{"formula": "BiInS3", "case": "sheet", "xc": "DFT (LDA)", "⟨dNN⟩ [Å]": 2.618, "z_max − z_min of the atomic positions [Å]": 6.360, "a-axis lattice constant [Å]": 3.857, "length of lattice vector b [Å]": 6.710, "average distance from the S site to the atoms in its nearest-neighbour shell [Å]": 2.730}
{"formula": "trigonal MgZnO2", "sg": "P3m1, #156", "case": "P3m1 site ordering, fraction of unlike pairs = 50%", "xc": "MACE-MPA-0+D3(BJ) (machine-learned potential)", "E_rel (reference: P3m1 ordering, 25% unlike pairs) [meV/atom]": -4.217}
{"formula": "wurtzite gallium antimonide", "xc": "DFT (PBE)", "crystallographic density Dx [g/cm³]": 5.302, "⟨dNN⟩ [Å]": 2.687, "a-axis lattice constant [Å]": 4.380, "c-axis lattice parameter [Å]": 7.220, "mean distance between the antimony site and the 4 closest atoms [Å]": 2.691, "measured": "GaSb (F-43m): density = 5.6 g/cm³ (solid at its melting point)"}
{"formula": "MoS2", "case": "sheet, on the lattice of MoSe2", "xc": "DFT (PBEsol)", "minimum optical phonon frequency ω_min at the Γ point (imaginary modes negative) [1/cm]": 272.1}
{"formula": "rock-salt gallium(III) nitride", "xc": "HSEsol", "calculated minimum vertical band gap [eV]": 4.084, "measured": "GaN (hexagonal, P63mc): band gap = 3.4 eV"}
{"formula": "rhombohedral Zr5Al2C3", "sg": "R-3m, #166", "case": "+3% uniaxial strain parallel to [11-20]", "xc": "PET-OMAD-S (machine-learned potential)", "E_strained − E_unstrained [meV/atom]": 9.597, "tension-positive uniaxial stress [GPa]": 6.493}
{"formula": "tetragonal TiAlCo6", "sg": "P4/mmm, #123", "xc": "DFT (PBE)", "crystallographic density Dx [g/cm³]": 7.720, "⟨dNN⟩ [Å]": 2.510, "a-axis lattice constant [Å]": 3.619, "c-axis lattice parameter [Å]": 7.035, "mean distance between the aluminum site and the 12 closest atoms [Å]": 2.518}
{"formula": "orthorhombic zirconium germanate", "sg": "Cmmm, #65", "xc": "TPSS", "reciprocal of the direction-averaged inverse hole effective mass [m₀]": 1.705}